Calculated properties

r2SCAN meta-GGA gives Mg2Cd3In6 (No. 2) a density of 6.82 g/cm3, an energy relative to the most stable decomposition products of 39 meV atom⁻¹, an atomization energy per atom of 1.93 eV/atom and a density of states at the Fermi level of 0.40 per eV per atom.
r2SCAN meta-GGA gives TaOs3 (No. 221) a density of 20.94 g/cm3, an energy relative to the most stable decomposition products of 45 meV atom⁻¹, an atomization energy per atom of 8.23 eV/atom and a density of states at the Fermi level of 0.97 per eV per atom.
In experiments on LaAlO3 (R-3c), the density is 6.51 g/cm³ (pseudocubic perovskite, single crystal, 298 K). r2SCAN meta-GGA gives rhombohedral perovskite LaAlO3 a density of 6.52 g/cm3, an energy relative to the most stable decomposition products of -69 meV atom⁻¹ and an atomization energy per atom of 6.82 eV/atom.
r2SCAN meta-GGA gives Y16Rh15Cd (No. 225) a density of 7.88 g/cm3, an energy relative to the most stable decomposition products of 13 meV atom⁻¹, an atomization energy per atom of 5.47 eV/atom and a density of states at the Fermi level of 0.43 per eV per atom.
r2SCAN+rVV10 gives Y12Sn4SiS28 (P1) a density of 4.15 g/cm3 and an atomization energy per atom of 5.25 eV/atom.
r2SCAN meta-GGA predicts that SrCaU2O8 (No. 166) has a density of 7.66 g/cm3, an energy relative to the most stable decomposition products of 1 meV atom⁻¹ and an atomization energy per atom of 6.59 eV/atom.
r2SCAN meta-GGA predicts that Y4GaSe3 (No. 221) has a density of 5.64 g/cm3, an energy relative to the most stable decomposition products of 4 meV atom⁻¹ and a density of states at the Fermi level of 0.27 per eV per atom.
optB86b-vdW predicts that LiAlTe2 (No. 122) has a density of 4.01 g/cm3 and an energy relative to the most stable decomposition products of -47 meV atom⁻¹.
r2SCAN meta-GGA predicts that rock-salt ZrSe (Fm-3m) has a density of 6.89 g/cm3, an atomization energy per atom of 5.27 eV/atom and a density of states at the Fermi level of 0.77 per eV per atom.
r2SCAN meta-GGA predicts that Y8B32N (Imm2) (no spin) has a density of 4.32 g/cm3, an atomization energy per atom of 6.34 eV/atom and a density of states at the Fermi level of 0.16 per eV per atom.
r2SCAN+rVV10 predicts that AgCd3 (No. 187) has a density of 9.44 g/cm3, an energy relative to the most stable decomposition products of 24 meV atom⁻¹, an atomization energy per atom of 1.82 eV/atom and a density of states at the Fermi level of 0.27 per eV per atom.
r2SCAN+rVV10 gives YIrGe (Pnma) a density of 10.59 g/cm3, an energy relative to the most stable decomposition products of -35 meV atom⁻¹, an atomization energy per atom of 6.35 eV/atom and a density of states at the Fermi level of 0.32 per eV per atom.
r2SCAN meta-GGA predicts that Ca7Rh20B14 (Fmmm) has a density of 7.66 g/cm3, an energy relative to the most stable decomposition products of -2 meV atom⁻¹, an atomization energy per atom of 5.82 eV/atom and a density of states at the Fermi level of 0.20 per eV per atom.
When Bi2Se3 (R-3m) is measured, the density is 7.51 g/cm³ (298 K) and the cohesive energy is 2.62 eV per atom (heats of formation). r2SCAN+rVV10 gives rhombohedral Bi2Se3 a density of 7.48 g/cm3 and an atomization energy per atom of 3.08 eV/atom.
r2SCAN+rVV10 gives K5ScO4 (No. 59) a density of 2.48 g/cm3, an energy relative to the most stable decomposition products of 18 meV atom⁻¹ and an atomization energy per atom of 3.99 eV/atom.
GGA-PBEsol gives Ti4MoC4 (No. 87) a density of 5.68 g/cm3, an energy relative to the most stable decomposition products of 42 meV atom⁻¹ and a density of states at the Fermi level of 0.44 per eV per atom.
r2SCAN meta-GGA predicts that CrAu4 (No. 87) has a density of 16.35 g/cm3, an energy relative to the most stable decomposition products of -5 meV atom⁻¹, an atomization energy per atom of 3.52 eV/atom and a density of states at the Fermi level of 0.25 per eV per atom.
When Y2GeO5 (phase not stated) is measured, the density is 4.83 g/cm³. r2SCAN meta-GGA gives Y2GeO5 (No. 15) a density of 4.86 g/cm3, an energy relative to the most stable decomposition products of -2 meV atom⁻¹ and an atomization energy per atom of 6.47 eV/atom.
r2SCAN+rVV10 gives RaTiO3 (R3m) a density of 7.83 g/cm3, an energy relative to the most stable decomposition products of -34 meV atom⁻¹ and an atomization energy per atom of 6.40 eV/atom.
r2SCAN+U gives BaNpO4 (Pbcm) a density of 7.61 g/cm3 and an energy relative to the most stable decomposition products of -71 meV atom⁻¹.
r2SCAN meta-GGA gives Sr3Tl2Sn (Cmmm) a density of 6.53 g/cm3, an energy relative to the most stable decomposition products of 39 meV atom⁻¹, an atomization energy per atom of 2.70 eV/atom and a density of states at the Fermi level of 0.39 per eV per atom.
As measured, BaGe2P2 (P42mc) has a density of 4.6 g/cm³ (single crystal, measured density). r2SCAN meta-GGA predicts that BaGe2P2 (No. 105) has a density of 4.56 g/cm3, an energy relative to the most stable decomposition products of -21 meV atom⁻¹ and an atomization energy per atom of 3.94 eV/atom.
r2SCAN meta-GGA gives B2 ScCo a density of 5.58 g/cm3, an atomization energy per atom of 4.67 eV/atom and a density of states at the Fermi level of 0.285 per eV per atom.
r2SCAN meta-GGA predicts that BaHgSe2 (No. 26) has a density of 6.47 g/cm3, an energy relative to the most stable decomposition products of -24 meV atom⁻¹ and an atomization energy per atom of 3.25 eV/atom.
r2SCAN meta-GGA predicts that V8CN8 (P-6m2) (no spin) has a density of 6.22 g/cm3, an atomization energy per atom of 5.71 eV/atom and a density of states at the Fermi level of 0.502 per eV per atom.
r2SCAN+U gives VMo2O6 (No. 31) a density of 5.69 g/cm3 and a density of states at the Fermi level of 0.037 per eV per atom.
r2SCAN meta-GGA predicts that LuZr2N3 (No. 71) has a density of 8.95 g/cm3, an energy relative to the most stable decomposition products of 9 meV atom⁻¹, an atomization energy per atom of 7.00 eV/atom and a density of states at the Fermi level of 0.25 per eV per atom.
r2SCAN+U+rVV10 gives Si2Te (No. 2) a density of 3.98 g/cm3 and an energy relative to the most stable decomposition products of 257 meV atom⁻¹.
r2SCAN meta-GGA predicts that BaAu4Zn6 (No. 187) has a density of 10.58 g/cm3, an energy relative to the most stable decomposition products of 45 meV atom⁻¹, an atomization energy per atom of 2.57 eV/atom and a density of states at the Fermi level of 0.45 per eV per atom.
When Nb0.5Re0.5 (alloy, σ, P42/mnm) is measured, the density is 14.4 g/cm³. r2SCAN meta-GGA predicts that NbRe (No. 65) has a density of 14.37 g/cm3, an energy relative to the most stable decomposition products of 151 meV atom⁻¹, an atomization energy per atom of 7.19 eV/atom and a density of states at the Fermi level of 0.53 per eV per atom.
r2SCAN meta-GGA predicts that ScIn3N4 (No. 8) has a density of 6.04 g/cm3 and an energy relative to the most stable decomposition products of 78 meV atom⁻¹.
r2SCAN+rVV10 gives Ca2Ge (Pnma) a density of 3.08 g/cm3, an energy relative to the most stable decomposition products of -75 meV atom⁻¹ and an atomization energy per atom of 3.56 eV/atom.